| Crystal | Space group | Theory | Remark | Enthalpy of formation [eV per atom] |
|---|---|---|---|---|
| MgRh4Al3 | Cmmm | r2SCAN | - | -1.07 |
| PbH3Br | Cmc21 | PBEsol+D3(BJ) | - | -0.03 |
| Ir2GaB2 | I4/mmm | HSE06 | doubtful: it includes the strain energy of another functional's geometry | -0.38 |
| Mo3Au | Pm-3n | LAK | - | 0.24 |